| Compound | Space group | Theory | Electronic DOS in a window of about ±0.2 eV centered on the Fermi energy [states/eV per atom] | Mean Fermi speed [10⁵ m/s] |
|---|---|---|---|---|
| TaN | P6_3/mmc | DFT-LDA | 0.176 | 4.126 |